Computed values

MACE-MPA-0 (machine-learned potential) gives AsBr2Cl4Cs2Na (#139) (remark: doubtful: the cell and its end members may not have kept one structure) an energy of mixing from Cs2NaAsBr6 and Cs2NaAsCl6 in the Fm-3m structure of 4.563 meV/atom.